Computed values

- (10-10) ZnCo3 surface [R-3m], thickness t = 6.5 Å: PET-OMat-S (machine-learned potential) specific surface energy 1.9 J m-2
- (110) Hf3Co2Si4 surface [C2/m], thickness t = 10.7 Å: r2SCAN meta-GGA specific surface energy 2.1 J m-2
- (11-20) WNb2TaC4 surface [R3m], thickness t = 4.7 Å: PET-OMat-S (machine-learned potential) specific surface energy 2.7 J m-2
- (010) ZnCd2SeTe2 surface [Cmc2_1], thickness t = 7.6 Å: PET-MAD-S 1.6+D3(BJ) (machine-learned potential) specific surface energy 0.4 J m-2